CoSc3N (Pm-3m) by SCAN -> density of states within about 0.2 eV of the Fermi level 0.945 states/eV per atom, spin polarisation near the Fermi level 33.98 %, largest spin moment on one atom 1.837 μB